DFT (LDA) predicts that Sc4Ru in R-3m (remark: doubtful: it includes the strain energy of another functional's geometry) has a formation energy of -0.22 eV per atom.
MS2 predicts that hexagonal YRu3AlSn in P6/mmm, no. 191 (remark: doubtful: it includes the strain energy of another functional's geometry) has a ΔE relative to the P-6m2 configuration of -0.312 meV/atom.
DFT-PBEsol predicts that tetragonal Ta5W4Al in P4/mmm, no. 123 has a single-crystal elastic constant C33 of 368.7 GPa, a single-crystal elastic constant C44 of 82.54 GPa, a ν (Hill average) of 0.333, a speed of sound (longitudinal, polycrystalline) of 4.616 km/s, an aggregate shear-wave velocity V_S of 2.310 km/s and a Debye temperature Θ_D from the average sound velocity of 303.0 K.
PET-OMat-S (machine-learned potential) gives Ba8Sn3GeP8 in P1 (-0.8% biaxial strain in the (001) plane) a cell volume per atom of 31.8 Å3/atom.
vdW-DF gives monoclinic SrHg2InBi in C2/m, no. 12 a calculated band-gap energy of 0.00 eV.
optB88-vdW predicts that D022 VAl3 in I4/mmm (+1.2% shear strain between [100] and [001]) has a 589 nm reflectivity of 55.14 %, a n at 589 nm of 5.253, a k (589 nm) of 2.782, a n at 193 nm of 0.836 and a k (193 nm) of 3.114.
DFT-PBEsol predicts that monoclinic ZnGe2O5 in C2/c, no. 15 has a formation energy of -1.63 eV per atom.
DFT-PBEsol gives monoclinic Co3Pt2Cu2 in C2/m, no. 12 a magnetic moment per atom of 0.83 Bohr magnetons per atom.
B3PW91 gives monoclinic Pb5HgSe6 in C2/m, no. 12 (+1.5% equibiaxial strain in (001)) a calculated lowest direct bandgap of 1.602 eV.
SevenNet-0 (machine-learned potential) predicts that cubic Ag7Tl in Fm-3m, no. 225 has a cell volume per atom of 19.1 Å3/atom.
SevenNet-l3i5 (machine-learned potential) predicts that Al6N5As in R3 (-0.5% biaxial strain in the (0001) plane) has a strain energy of 0.650 meV/atom and an avg. in-plane stress (+ = tension) of -1.722 GPa.
DFT-PBEsol gives orthorhombic BiNbO4 in Cmc21, no. 36 (uniaxial strain ε = -1% along [010]) a hole effective mass m_h* harmonically averaged over directions of 1.461 m_0, a strain energy of 0.619 meV/atom and an axial stress under uniaxial loading (tensile positive) of -1.083 GPa.
DD-r2SCANH gives tetragonal SrZrN2 in I-42d, no. 122 (under 6 GPa pressure) a calculated band-gap energy of 3.67 eV.
HSE06+D3 gives trigonal Al6Te2Se3S in P3m1, no. 156 (-1% equibiaxial strain in (0001)) an out-of-plane strain normal to (0001) of 0.493 %.
mTASK gives rhombohedral BaZnGe2O6 in R-3, no. 148 a calculated lowest direct bandgap of 5.462 eV.
r2SCAN+D3(BJ) predicts that rhombohedral KHI2 in R-3m, no. 166 has a formation energy of -1.00 eV per atom.